Simulation summary

## Cu$_{2}$LaP$_{2}$, (10$\bar{1}$1) surface slab, thickness ≈ 12 Å, indices referred to the ordered cell
DFT (PBEsol) results
electronic density of states near the Fermi level (within about 0.2 eV): 0.667 states/eV per atom

## Ca3Zn2Cd2 (Immm)
optB88-vdW results
E$_{form}$: -0.35 eV per atom

## AgCu$_{3}$ (Imma, orthorhombic), (0 0 1) surface plane, film 14.8 angstroms in thickness
DFT (PBEsol) results
theoretical energy gap: 0.00 eV

## AlCuMnPt (F$\bar{4}$3m, cubic)
SevenNet-0 (machine-learned potential) results
lowest Γ-point phonon frequency excluding acoustic modes (imaginary reported as negative): 108.7 cm⁻¹